DFT results

DD-r2SCAN run on zincblende InP (F-43m), In_i, in its lowest form at each charge finished: one third of the trace of the isotropic elastic dipole tensor, Tr(P)/3, in the +1 charge state with the Fermi energy at the valence-band edge (positive if the defect expands the lattice) = 14.0 eV